Calculated properties

| Crystal | System | Functional | Remark | ΔG⦵ at 25 °C [kJ mol⁻¹] |
|---|---|---|---|---|
| the aqueous conversion of [Sn(C2H3O2)2(OH)2(H2O)2] (octahedral, singlet, ligand bound by 2 carboxyl O) to [Sn(C2H3O2)2(OH)2(H2O)] (octahedral, singlet, ligand bound by 3 carboxyl O) | balanced by liquid water; ligand, in any protonation state: acetate | LC-ωPBE-D3(BJ)/SMD//B3LYP-D4 with no outer waters | not checked against measurements | -4.6 |